DFT results

| formula | system | functional | remark | +1/0 CTL referenced to the VBM of amorphous Hf0.5Zr0.5O2 [eV] |
|---|---|---|---|---|
| a-Hf0.5Zr0.5O2/a-SiO2 interface with a nearby oxygen vacancy | 1.2 Å deep in a-Hf0.5Zr0.5O2, measured from interface 1 | HISS | one site in one model; a metastable level in HSE06; the same calculation in HSE06 missed its lab check | 4.37 |